DFT results

1. interstitial F at the Σ11 (113)[1-10] symmetric tilt grain boundary in fluorite CoSi2, 1.07 solute atoms per nm²: r²SCAN (remark: not checked against measurements) segregation energy from the same sort of site in bulk CoSi2 (negative if bound) at the most stable site -2.79 eV